Simulation summary

Crystal, Symmetry, System, Functional, Remark, Energy of substitution [eV]
A15 V3Ge, "Pm-3n, no. 223", "niobium incorporated on the germanium sublattice, 1/8 substitution", DFT-r2SCAN, -, 1.7
Sr2Pd4Zn5, "Fmmm, no. 69", "cadmium incorporated on the zinc sublattice (site 3 of 3), 1/15 substitution", PET-OMat-S (machine-learned potential), -, 0.4
Ga5Al2Sb7, P1, "Cd substituting for Ga (site 1 of 3), 1 in 10", DFT-PBEsol, -, 0.6
CuC4NH3I, "P-1, no. 2", "gold incorporated on the copper sublattice, 1/4 substitution", HSE06+D3(BJ), doubtful: it includes the strain energy of another functional's geometry, 1.0